- amorphous Ga-Zn mixed oxide with a molar Ga-to-Zn ratio of 5:1, Zn atom (with a share of the trapped electrons; neighbours O at 2.03, 2.03 and 2.04 Å; nearest metal Ga at 2.40 Å; 2.83 Å from the defect) at interstitial H (charge -1; as a hydroxyl; nearest metals Ga at 2.4 Å, Ga at 2.6 Å, Ga at 2.6 Å, Ga at 2.8 Å and Zn at 2.8 Å): DFT (r2SCAN) (remark: a learned potential made the glass; it may ionize in a larger cell; metals trap two of the electrons, and in HSE06 such forms are almost never as stable as charge +1; includes a lasting rearrangement of the glass) additional s electron count in the atom's sphere compared with its defect-free value 0.10
- structurally amorphous Pd<sub>2</sub>Si, generated by melt quenching: DFT (PBEsol) (remark: a learned potential made the glass) typical nearest-neighbor distance r<sub>NN</sub> among Si atoms 3.10 Å, typical nearest-neighbour distance from Si to Pd 2.37 Å, typical nearest-neighbor distance r<sub>NN</sub> among Pd atoms 2.75 Å
- B19 WIr: PBEsol + Boltzmann transport (remark: the same calculation in r2SCAN missed its lab check) phonon-limited electrical resistivity along a at 673 K 23.0 μΩ·cm, electrical resistivity due to phonon scattering at 673 K, current along b 22.9 μΩ·cm, c-axis phonon-limited resistivity at 673 K 24.5 μΩ·cm, direction-averaged phonon-limited resistivity at 673 K 23.4 μΩ·cm
- Rh (space group Fm-3m), randomly placed Si atoms on Rh sites, 5.8 per 100 lattice sites, atoms at rest, averaged over directions: r²SCAN + Kubo-Greenwood on PBEsol geometries (remark: not checked against measurements) residual (zero-temperature) resistivity 21.1 μΩ·cm, ρ<sub>res</sub>/c (c = defect concentration) 3.7 μΩ cm per % of sites
- amorphous mixed oxide of indium, gallium and zinc in the atomic proportions 1:3:2, In atom (bonded to 5 O at 2.04 to 2.20 Å), undefected host, quenched structure no. 2: HSE06 on r²SCAN geometries (remark: such values missed their lab check, which had only other elements; a learned potential made the glass) ¹¹⁵In quadrupolar coupling constant C_Q -239 MHz
- inward diffusion of H at the Al-terminated γ-TiAl(110) surface, indices of the four-atom cell, 1.5 H atoms/nm², from its most stable site up to 2.15 Å deep to that 2.15 to 4.3 Å deep, no tunneling: RPBE + harmonic transition-state theory on rescaled rev-vdW-DF2 geometries and vibrations (remark: not checked against measurements) log10 k (k in s⁻¹) at 200 °C 7.6, log10 k (k in s⁻¹) at 300 °C 8.5, log10 k (k in s⁻¹) at 400 °C 9.2
- the gas-phase dissociative electron attachment e⁻ + SiF(NH3) → Si(NH3)⁻ (as loosely held pieces) + F: B2GP-PLYP-D3(BJ)//ωB97X-D3(BJ) (remark: not checked against measurements) thermodynamic threshold energy at 0 K 5.32 eV
- C DB backed by three Si atoms near the 4H-SiC(0001)/Al<sub>2</sub>O<sub>3</sub> interface, depth 1.0 Å in the 4H-SiC, Al<sub>2</sub>O<sub>3</sub> on C-face (000-1), interface 2: hybrid DFT (HSE06) (remark: one site in one model; shallow levels aren't counted) stable charge state q at E<sub>F</sub> = E<sub>V</sub> (4H-SiC) 0.00 e, stable charge state for E<sub>F</sub> at the 4H-SiC conduction band minimum -1 e
- bilayer of α-In2Se3-type Ga2Se3 (fourfold side down) on α-In2Se3-type Ga2Se3 (fourfold side up) midway between AcBbA BcCaB and AcBbA CaAbC stacking, atomic planes listed from the bottom, A/B/C for anions and a/b/c for cations: r²SCAN+rVV10 (remark: not checked against measurements) relative energy (AcBbA BcCaB stacking taken as zero) 15.13 meV per unit cell, vdW gap d<sub>vdW</sub> (atomic plane to atomic plane) 3.425 Å
- free-standing (111) slab of nonpolar orthorhombic (Pbcn) HfO<sub>2</sub> with 5 cation layers, planes indexed in a 4.9 × 5.7 × 5.2 Å lattice, strained by -3% along both in-plane axes, bare surfaces: r²SCAN on r²SCAN+rVV10 geometries (remark: not checked against measurements; the film left that phase as it relaxed, and what it became depends on the search) slab excess energy over the equally strained bulk, divided by the combined area of both faces 1.212 J/m², excess energy over the strain-free bulk monoclinic polymorph (P21/c) 514.5 meV per cation, abs(E<sub>vac</sub>(top face) − E<sub>vac</sub>(bottom face)) 0.00 eV
- the reaction cyclo[CH2CH2CH2CH2CH2CH2]* → cyclo[CH2CH2CH2CH2CH2CH]* + H* on Mo(321): optB88-vdW//rev-vdW-DF2 (remark: not checked against measurements) energy change of the surface reaction, each species adsorbed on its own -0.68 eV
- Ba1 Pd1 (space group Cmcm, no. 63), geometry optimized at the r²SCAN level, axis convention a < c < b: HSE06 + Boltzmann transport with a constant mean free path (remark: not checked against measurements; this method found a gap on its coarse mesh, which may be false) orbital MR (B ⊥ I, Bλ = 100 T nm, three-axis average) 8.8 %, orbital MR (B ⊥ I, Bλ = 1000 T nm, three-axis average) 180 %, longitudinal orbital magnetoresistance Δρ/ρ at Bℓ = 100 T nm, averaged over three axes 3.3 %, longitudinal orbital magnetoresistance Δρ/ρ at Bℓ = 1000 T nm, averaged over three axes 33 %
- Si_Al at the 180° domain wall parallel to (10-10) in hexagonal wurtzite AlN, zigzag inversion domain wall IDB*, defect charge +1, one defect in every 185 Å² of wall plane: LDA on r²SCAN+rVV10 geometries (remark: not checked against measurements; uncorrected for its images' field, which can attract the wall) defect–domain-wall binding energy (positive = attractive) 0.095 eV, abs(ΔE) between the two domains 0.000 eV
- gaseous SiF2(OtBu), name: (tert-butoxo)difluorosilicon: ωB97X-D3(BJ) zero-point vibrational energy (ZPVE) 3.624 eV
- amorphous mixed oxide of indium, gallium and zinc in the atomic proportions 2:1:1, Ga atom (neighbours O at 1.83, 1.88 and 1.89 Å; H at 1.71 Å; nearest metal Zn at 2.63 Å; 1.71 Å from the defect) at an O vacancy holding two H (charge +2; as one H on metal and a hydroxyl; the missing O was bonded to 1 In, 1 Ga and 1 Zn; nearest metals Ga at 1.8 Å, Zn at 2.1 Å, In at 2.1 Å, Ga at 3.0 Å and Zn at 3.6 Å): LAK ΔSCF on r²SCAN geometries (remark: not checked against measurements; a learned potential made the glass; includes a lasting rearrangement of the glass; without the cell's charged background, about 0.2 eV higher per unit of positive charge) ΔBE(Ga 2p) relative to the Ga mean in the defect-free film 0.44 eV
- alpha-GaN, Ni<sub>i</sub>, charge +1, spin 1/2, about Cs symmetry, nucleus: N with 4 Ga at 1.94 to 2.07 Å and 1 Ni at 1.98 Å, 1.98 Å from the atom with the most spin, mean of 2 alike: r²SCAN on HSE06 geometries ¹⁴N quadrupole coupling constant e²qQ/h 1.01 MHz, N↑ − N↓ in the atom's Voronoi cell 0.042 electrons
- diamond-cubic Ge (space group Fd-3m), P on Ge's site next to a vacancy of Ge, at the measured lattice, charge -1: DFT (r2SCAN) (remark: the ground state's spin is unsure) Bader charge on a single Ge atom at 5.0 Å from the defect centre -0.03 e, mean Bader charge on 2 Ge atoms at 5.7 Å from the defect centre -0.01 e, Bader charge on a single Ge atom at 5.8 Å from the defect centre -0.02 e
- the gas-phase dissociative ionization e⁻ + ZrCl3(NMe2) → ZrCl3 + NMe2⁺ + 2 e⁻: PBE0-D3(BJ)//ωB97X-D3(BJ) (remark: not checked against measurements; a ground state's spin is unsure; the ion is taken intact, though it has a lower isomer) thermodynamic threshold energy at 0 K 12.45 eV
- fcc Au(111) / bcc Mo(110) junction, bottom-to-top order, commensurate at 14:15 surface unit cells, ≤1% strain, close-packed directions aligned: DFT (r2SCAN) (remark: an idealized interface) net Bader charge per unit area of the lower Au -4.0 e/nm², Bader charge per area on the upper Mo (positive = electron loss) 4.0 e/nm²
- RuCp2 adsorbed on fluorinated α-Al2O3(0001), with 15.3 bridging F per nm², coverage 0.73 per nm², intact: ωB97M-V//r²SCAN+rVV10 (remark: not checked against measurements) E<sub>ad</sub> (negative values indicate attraction to the surface) -0.48 eV
- Ag_Ru in a-Ru<sub>37</sub>Ta<sub>37</sub>N<sub>26</sub>, mean across local environments, one per site: PBEsol on r²SCAN geometries (remark: not checked against measurements; a learned potential made the glass; only 2 sites gave a value) substitutional formation energy referenced to bulk Ag and bulk Ru 1.16 eV
- gas-phase dissociative electron attachment e⁻ + ZrCpCl2 → ZrCl2 + Cp⁻: PBE0-D3(BJ)//ωB97X-D3(BJ) (remark: not checked against measurements) thermodynamic threshold energy at 0 K 2.97 eV
- α-AlF<sub>3</sub>(11-20) surface, ligand transfer F* + Si(CH3)4 → CH3* + SiF(CH3)3, which hands CH3 to a top Al atom (originally bonded to 5 F), 1.39 nm² surface cell: HSE06-D3(BJ)//r²SCAN+rVV10 (remark: r2SCAN+rVV10 missed its lab check on barriers) activation barrier relative to the adsorbed state 1.17 eV, transition-state energy vs. reactants at infinite separation 0.51 eV, activation energy of the reverse reaction, measured from the adsorbed products 1.13 eV, effective barrier including desorption, defined as the largest rise from any state to a later state 1.17 eV
- amorphous mixed oxide of indium, gallium and zinc in the atomic proportions 1:2:1, 99 O atoms, undefected host, quenched structure no. 2: DFT (r2SCAN) (remark: not checked against measurements; a learned potential made the glass) initial-state σ(ΔE<sub>B</sub>) of O 1s across atoms 0.33 eV, lowest initial-state O 1s BE shift relative to the site average -0.68 eV, ΔBE_max(O 1s) (initial-state approximation, referenced to the site average) 0.82 eV